| compound | space group | method | remark | harmonic mean of the directional hole effective masses [m₀] |
|---|---|---|---|---|
| CaSnCd2O4 | P1 | r²SCAN | doubtful | 1.737 |